DFT results

| compound | space group | system | method | theoretical minimum direct band gap [eV] |
|---|---|---|---|---|
| InGa3S4 | P3m1 | on the lattice of InGa3Se4 | PBE+D3(BJ) | 0.698 |